Simulation summary

According to DFT (PBEsol), aurous sulfide (Au2S) [Pn-3m, #224] (under biaxial strain of -1% in the (001) plane) has a computed smallest direct gap of 1.826 eV.